First-principles data

According to HSE06, the (100) surface of Ga5N2P2As (Imm2) (5.5 Å film) has a mean distance to the nearest neighbour of 2.136 Å, a distance between the film's outermost nuclei of 4.467 Å and a shortest distance between two atoms of 1.945 Å. At the rSCAN level, a neutral vacant Ag site (Va_{Ag}) (site 4 of 4) in tetragonal Ag9Ga2Sn (P4/mmm) (24-atom cell, from the pure elements) (remark: doubtful: it includes the strain energy of another functional's geometry) shows a formation energy of 0.47 eV. According to PBEsol, Cr substituting for Bi (6-fold site) in laitakarite (Bi4Se3) (R-3m) (1 in 16) (remark: doubtful: the moment doesn't fit the electron count, so bands are partly filled on this k-mesh) has a net spin moment of the cell of 3.444 μB and a largest spin moment on one atom of 3.770 μB. At the HSE06 level, monoclinic Cs2SnSb2 (C2/c) shows a lattice constant a of 11.10 Å, a lattice constant b of 15.64 Å and a lattice constant c of 7.536 Å.